Calculated properties

* Al6Re (Cmcm), interstitial N next to a vacancy of Al, vacancy on the 8f Al site, in another hole beside the vacant site: PBEsol (remark: not checked against measurements) formation energy relative to that of another arrangement of the same pair -0.37 eV, formation energy relative to that of N's most stable site (extreme Al-rich limit, where a native defect costs no energy) 1.47 eV, formation energy relative to that of N's most stable site (extreme Re-rich limit, where a native defect costs no energy) 0.92 eV, formation energy relative to that of N's most stable site (chemical potentials midway between their two extremes) 1.14 eV